Compound; Space group; System; Theory; Remark; Specific surface energy [J/m^2]
AgCu3Al3; R3m; (11-20) surface, 5.5 Å film; PET-MAD-S 1.6 (machine-learned potential); doubtful: the cells may differ in a second way, such as a distortion that only some of them made, so their differences needn't come from the stated change; 1.19
(100) Zr2ZnIn surface; I4/mmm; 8.7 Å slab; DFT-PBEsol; -; 1.58
Zr5In; Cmmm; (100) surface, 8.8 Å film; hybrid DFT (HSE06); doubtful: it includes the strain energy of another functional's geometry; 1.61
(110) MnFe2PdNi2 surface; P4mm; 7.4 Å slab; DFT-PBEsol; -; 2.19
(110) HfTiNbSn surface; P4mm; 7.4 Å slab; DFT (r2SCAN); -; 1.61
(100) Ta3Al2 surface; P4/mbm; 10.4 Å slab; PET-OMAD-S (machine-learned potential); -; 2.68
(110) rock-salt SrPo surface; -; 11.9 Å slab; DFT-PBEsol; -; 0.60
Pd3In; P63/mmc; (0001) surface, 9.1 Å film; DFT-PBEsol; -; 1.46
(11-20) AuInSb surface; P3m1; 12.2 Å slab; r2SCAN+SOC; doubtful: it includes the strain energy of another functional's geometry; 0.59
VNbO4; Pbcn; (010) surface, 5.7 Å film; hybrid DFT (HSE06); doubtful: it includes the strain energy of another functional's geometry; 0.77
(010) Ba3MoO6 surface; C2/m; 6.0 Å slab; PET-OMat-S (machine-learned potential); -; 0.50
(110) Co2PtNi2 surface; I4/mmm; 5.5 Å slab; DFT (r2SCAN); -; 2.31